Simulation summary

According to r2SCAN+rVV10, Zn₅Sb₂Br₄ [P321] has a crystal density of 3.85 g cm⁻³ and an E_coh of 2.26 eV/atom.
At the r2SCAN level, LaOsPtSi₂ (lanthanum osmium platinum silicide) [I4̄m2] shows an intrinsic resistivity at 300 K of 16.5 μΩ-cm.
According to r2SCAN, harmonic, Hg₃AgSbO₆ [R3̄c] has an upper bound over lower bound of the lowest forbidden phonon frequency range (DFT-r2SCAN, 1 if there is none) of 1.2, a maximum phonon frequency (r2SCAN) of 677 cm⁻¹, a lowest zone-center optical phonon frequency from r2SCAN (imaginary modes shown as negative) of 27 cm⁻¹, an average vibrational frequency of Sb (r2SCAN) of 227 cm⁻¹, an RMS displacement of Sb along one axis at 298 K (r2SCAN) of 0.083 Å and an RMS displacement of Sb along one axis at 0 K (r2SCAN) of 0.032 Å.
At the G0W0@r2SCAN level, NaRbAsH [P3m1] shows a lowest direct Eg^QP (G0W0 from r2SCAN) of 2.49 eV and a lowest direct bandgap relative to the fundamental bandgap (one-shot GW from r2SCAN) of 0.27 eV.
According to PBEsol with the coupling to phonons, D022 Ga₃Hf has a Sommerfeld constant γ of 3.04 mJ/(mol K²).
At the PBEsol level, PtSbTe [P213] shows a logarithmic average phonon frequency ω_log of 9.5 meV, a clean-limit London penetration depth of 61 nm, a superconducting coherence length in the clean limit of 525 nm, a superconducting gap anisotropy on the Fermi surface of 109 % and an electron–phonon coupling constant times mean square phonon energy of 72 meV².
At the r2SCANh level, FeLi₂IO₆ [R3̄] shows a calculated minimum direct band gap of 3.12 eV and a crystal density of 4.93 g cm⁻³.
According to r2SCAN+D4, ScAgP₂S₆ [P3̄1c] has a min. optical phonon freq. (Γ point) of 26 cm⁻¹, a highest zone-centre phonon wavenumber with the longitudinal-optical (LO) correction of 601 cm⁻¹ and a minimum principal static dielectric constant εs,min of 5.29.